First-principles data

crystal; symmetry; theory; remark; ω_max(Γ) [cm^-1]
Ag2CdGeSe2Te2; C2; SevenNet-0 (machine-learned potential); without LO-TO splitting; 225